Simulation summary

magnesium monoxide, hydrogen interstitial (H_i), charge state -1 by DFT-r2SCAN => distance from H to Mg (the 4 nearest Mg) 1.76 Å, stretching force constant between H and Mg (the 4 nearest Mg) 4.6 eV/Å², distance from H to O (the 4 nearest O) 2.08 Å, stretching force constant between H and O (the 4 nearest O) 5.1 eV/Å²